Simulation summary

gadolinium potassium selenide GdKSe2 in R-3m, on the lattice of GdTlSe2
functional: r2SCAN
elastic constant C44: 23.36 GPa
largest spin moment on one atom: 6.774 μB
Poisson's ratio (Hill average): 0.235
longitudinal speed of sound in a polycrystal: 3.792 km/s
transverse speed of sound in a polycrystal: 2.231 km/s
elastic Debye temperature: 237.8 K

Hg3ZnSTe3 in R3m
functional: Stillinger-Weber (force field)
elastic constant C44: 14.72 GPa
Poisson's ratio (Hill average): 0.350
longitudinal speed of sound in a polycrystal: 3.089 km/s
transverse speed of sound in a polycrystal: 1.483 km/s
elastic Debye temperature: 159.9 K